DFT results

tetragonal intermetallic ZnYSn2 in I4/mmm by DFT (r2SCAN) → energy of formation -0.42 eV/atom
orthorhombic Cu2GeS2Se in Imm2 by DFT (PBEsol) → energy of formation -0.33 eV/atom